Simulation summary

| Crystal | Space group | Case | Method | Remark | Result | observed |
|---|---|---|---|---|---|---|
| SrLiP | P-6m2 | - | HSE06 | - | volume 22.3 Å³/atom | - |
| LaFePdSb2 | P4/nmm | - | r2SCAN | - | DOS near E_F (about ±0.4 eV) 0.795 states/eV per atom | - |
| TiCo2Al2 | R3m | - | optPBE-vdW | - | DOS near E_F (about ±0.4 eV) 0.994 states/eV per atom; spin polarization near the Fermi level -14.37 %; highest spin magnetic moment among all atomic sites 0.670 μ_B | - |
| Mo3WTe4Se4 | Pm | - | rev-vdW-DF2 | - | electron effective mass m* 0.49 m₀ | - |
| NiIrGe2 | Pmc21 | SL with (m, n) = (1, 1) | r2SCAN | - | mass per unit volume 11.35 g/cm^3; mean nearest-neighbour distance 2.391 Å; unit cell dimension a 3.522 Å; lattice parameter b 6.030 Å; unit-cell parameter c 5.460 Å; average nearest-neighbor distance around Ni (CN = 10) 2.619 Å | - |
| Au6CuPdIn2 | P3m1 | SL with (m, n) = (2, 2) | PET-OMat-S (machine-learned potential) | - | formation energy -0.07 eV atom⁻¹ | - |
| Sr2Ni2Cu2SiGe | P3m1 | SL with (m, n) = (1, 1) | PBEsol | - | DOS near E_F (about ±0.4 eV) 0.483 states/eV per atom | - |
| GaBiS | C2/m | - | rSCAN | doubtful: it includes the strain energy of another functional's geometry | formation energy -0.42 eV atom⁻¹ | - |
| K2ScInO4 | P-3m1 | 1 + 1 superlattice | HSE06 | - | optical reflectance for 589 nm light 8.597 %; index of refraction n for 589 nm light 1.830; extinction coefficient k at 589 nm 0.000; index of refraction n for 193 nm light 2.337; extinction coefficient k at 193 nm 0.350 | - |
| Ta3Ti3Ge2 | R32 | SL with (m, n) = (1, 1) | PBEsol+DMFT | - | max. long-lived d moment (PM state) 0.243 μ_B; highest instantaneous on-site magnetic moment of the d electrons 1.625 μ_B; mass enhancement m*/m 1.144 | - |
| Cr2Co2SiGe | P-6m2 | SL with (m, n) = (1, 1) | WC | - | DOS near E_F (about ±0.4 eV) 1.094 states/eV per atom; spin polarization near the Fermi level 26.14 %; highest spin magnetic moment among all atomic sites 1.379 μ_B | - |
| MnFeCo | Cmmm | SL with (m, n) = (1, 1) | MEAM (force field) | - | Hill-averaged shear modulus G_H 59.87 GPa; polycrystalline Young's modulus (Hill) 161.9 GPa; Poisson's ratio ν_H in the Hill approximation 0.352; longitudinal sound speed in the polycrystalline material 5.701 km s⁻¹; polycrystalline transverse sound velocity 2.722 km s⁻¹; Debye temperature from elastic constants 402.3 K | - |
| Mo2C | P-3m1 | - | OFR2 | - | formation energy -0.12 eV atom⁻¹ | Mo2C (phase not stated): formation enthalpy = -10.9 kcal/mol (298 K) |
| Ca2SiGeO6 | R-3m | SL with (m, n) = (2, 2) | r2SCAN | - | volume 9.7 Å³/atom | - |
| Cu2C2N2SeS | Pm | 1 + 1 superlattice | HSE06 | - | average distance between each S atom and its closest neighbour 1.666 Å; average distance between each Se atom and its closest neighbour 1.818 Å | - |
| ScFeSiSe | C2/m | SL with (m, n) = (2, 2) | r2SCAN | - | magnetization M 0.58 μB/atom | - |